Calculated properties

* rhombohedral SbI3 in R-3, +2% biaxial strain in the (0001) plane: PBE+D3 elastic strain energy 3.353 meV per atom, average in-plane normal stress (+ tensile, − compressive) 0.641 GPa
* Ta3VO8 in P2/m, -1% biaxial strain in the (001) plane: GGA-PBE (remark: doubtful) elastic strain energy 1.818 meV per atom
* tausonite (SrTiO3), -0.75% biaxial strain parallel to (001): GGA-PBEsol elastic strain energy 1.824 meV per atom, average in-plane normal stress (+ tensile, − compressive) -3.046 GPa
* scandium thallium selenide (ScTlSe2) in R-3m, rhombohedral, uniaxial strain ∥ [0001]: -2.4%: PET-OMat-S (machine-learned potential) elastic strain energy 3.110 meV per atom, uniaxial tensile stress (negative in compression) -1.538 GPa
* Be3ZnO3Se in Pm, -0.75% uniaxial strain along [100]: SevenNet-0+D3(BJ) (machine-learned potential) elastic strain energy 0.183 meV per atom, uniaxial tensile stress (negative in compression) -0.714 GPa
* wurtzite BeSe, -3% biaxial strain parallel to (0001): r²SCAN elastic strain energy 21.36 meV per atom, average in-plane normal stress (+ tensile, − compressive) -6.736 GPa
* CdZnMo2O8 in P2, -0.8% biaxial strain in the (100) plane: PET-OMat-S (machine-learned potential) elastic strain energy 0.853 meV per atom, average in-plane normal stress (+ tensile, − compressive) -1.412 GPa
* Y-Sc-Cu compound Y3ScCu4 in Im-3m, cubic, +1% biaxial strain parallel to (111): SevenNet-0 (machine-learned potential) elastic strain energy 1.288 meV per atom, average in-plane normal stress (+ tensile, − compressive) 1.025 GPa
* Sc2GeSiO7 in Cm, monoclinic, [010], [001] shear strain component = +4.5%: rigid-ion Morse (force field) elastic strain energy 7.302 meV per atom, shearing stress (τ) 4.280 GPa
* ordered NiGe0.125Si0.875 in Cm, monoclinic, -1.6% biaxial strain parallel to (001): PET-OMAD-S (machine-learned potential) elastic strain energy 3.946 meV per atom, average in-plane normal stress (+ tensile, − compressive) -3.396 GPa
* 1T-SnSSe, +0.5% biaxial strain parallel to (0001): PET-OMAD-S+D3(BJ) (machine-learned potential) elastic strain energy 0.358 meV per atom, average in-plane normal stress (+ tensile, − compressive) 0.533 GPa
* In2Ga2As3Sb in R3m, +1.5% uniaxial strain along [0001], other dimensions held: SevenNet-l3i5 (machine-learned potential) elastic strain energy 1.683 meV per atom, uniaxial tensile stress (negative in compression) 1.268 GPa
* InGa3Se2S2 in P3m1, -0.75% biaxial strain in the (0001) plane: MACE-MPA-0+D3(BJ) (machine-learned potential) elastic strain energy 0.968 meV per atom, average in-plane normal stress (+ tensile, − compressive) -0.859 GPa
* copper iron tin sulfide (Cu2FeSnS4) in Fmm2, orthorhombic, +1.5% biaxial strain parallel to (001): SevenNet-l3i5 (machine-learned potential) elastic strain energy 1.812 meV per atom, average in-plane normal stress (+ tensile, − compressive) 0.955 GPa
* In8N5P3 in P3m1, trigonal, +3% biaxial strain in (0001), no Poisson relaxation: PET-OMat-S+D3(BJ) (machine-learned potential) elastic strain energy 19.84 meV per atom, average in-plane normal stress (+ tensile, − compressive) 5.190 GPa
* barium calcium titanium oxide (BaCaTi2O6) in P4/mmm, tetragonal, +1.5% biaxial strain parallel to (001): rigid-ion Morse (force field) elastic strain energy 4.222 meV per atom, average in-plane normal stress (+ tensile, − compressive) 3.603 GPa
* sodium lanthanum titanium oxide (NaLaTi2O6) in I-42m, tetragonal, +1.2% biaxial strain parallel to (100): GGA-PBEsol elastic strain energy 3.445 meV per atom, average in-plane normal stress (+ tensile, − compressive) 4.168 GPa
* Ga2AlAs3 in P3m1, +2% uniaxial strain along [11-20]: GGA-PBEsol elastic strain energy 2.936 meV per atom, uniaxial tensile stress (negative in compression) 2.066 GPa
* Ta-Mo compound Ta3Mo5 in Pmmm, orthorhombic, +1.5% biaxial strain parallel to (010): PET-MAD-S 1.6 (machine-learned potential) elastic strain energy 7.077 meV per atom, average in-plane normal stress (+ tensile, − compressive) 4.364 GPa
* α-CuInSe2, +2% biaxial strain parallel to (001): PET-OMat-S (machine-learned potential) elastic strain energy 3.267 meV per atom, average in-plane normal stress (+ tensile, − compressive) 1.024 GPa
* ZrSnO4 in C2, +1.5% biaxial strain in the (001) plane, other dimensions held: MACE-MPA-0+D3(BJ) (machine-learned potential) elastic strain energy 1.019 meV per atom, average in-plane normal stress (+ tensile, − compressive) 0.460 GPa
* Ruddlesden-Popper Ba2SnO4 in I4/mmm, tetragonal, -2.4% biaxial strain parallel to (001): rigid-ion Morse (force field) elastic strain energy 13.90 meV per atom, average in-plane normal stress (+ tensile, − compressive) -6.005 GPa
* ordered Mg0.5Zn0.5O in R3m, rhombohedral, -2.25% biaxial strain in (10-10), no Poisson relaxation: PET-OMAD-S (machine-learned potential) elastic strain energy 11.43 meV per atom, average in-plane normal stress (+ tensile, − compressive) -7.126 GPa
* Zn3SiO5 in P4/nmm, tetragonal, -0.5% biaxial strain parallel to (001): rigid-ion Morse (force field) elastic strain energy 0.341 meV per atom, average in-plane normal stress (+ tensile, − compressive) -1.060 GPa